{"compound": "Cd2O7P2", "space_group": "C2/m", "method": "GGA-PBE", "mean interatomic distance between cadmium and its 4 nearest neighbouring atoms [Å]": 2.290}